Simulation summary

Formula & Space group & System & Theory & Remark & Seebeck coefficient (1e+18 cm⁻³ doping, 900 K) [uV/K] & Seebeck coefficient (1e+19 cm⁻³ doping, 900 K) [uV/K] & Seebeck coefficient (1e+20 cm⁻³ doping, 900 K) [uV/K] & Seebeck coefficient (1e+21 cm⁻³ doping, 900 K) [uV/K] \\
\hline
CdSbP & C2, no. 5 & p-type transport & HSE06 with spin–orbit coupling & - & 347 & 413 & 231 & 87 \\
ordered GaSb0.25As0.75 & P-43m, no. 215 & p-type transport & r²SCAN with spin–orbit coupling & The undoped crystal's own electrons and holes change the coefficient by 10 μV/K or more up to 10¹⁸ per cm³ at 600 K and up to 10¹⁹ at 900 K, and the second set's often at heavier doping and lower temperature too. Those values, of which some even have their sign reversed, hang on the gap, and on giving electrons and holes the same relaxation time. r2SCAN usually makes a gap too narrow. HSE06 gives these bands a gap of 0.69 eV & -39 & 341 & 216 & 92 \\